Task: estimate the HSE06 result for a vacancy on the Ga site near the interface of HfO2 and GaN (0001) (3.5 Å into the GaN from interface 1, the Ga face, (0001), of GaN against HfO2, at a site bonded to 4 N) (remark: one site in one model; the defect moves or rebonds away from this site; this method missed its lab check).
Answer: isotropic 14N hyperfine parameter at the most spin-polarized atom in charge state +2 49.9 MHz